Simulation summary

formula  space group  case  theory  result
BaGeTeO6  P312  Te vacancy  HSE06  E(0/-) - E_VBM 2.76 eV; E_CBM - E(0/-) 2.27 eV; E(-/2-) - E_VBM 3.35 eV; E_CBM - E(-/2-) 1.68 eV; E(2-/4-) - E_VBM 4.58 eV; E_CBM - E(2-/4-) 0.44 eV
WY6O12  R-3, no. 148  W self-interstitial  HSE06  E(3+/2+) - E_VBM 3.04 eV; E_CBM - E(3+/2+) 1.49 eV